With DFT (PBEsol), we obtain for Ga segregated at the Σ3 (111)[11̄0] symmetric tilt grain boundary in fcc Cu (0.66 nm² per solute atom) (remark: the same calculation in r2SCAN missed its lab check) a segregation energy at the preferred site with respect to the substitutional position in bulk Cu (negative = exothermic) of 0.00 eV.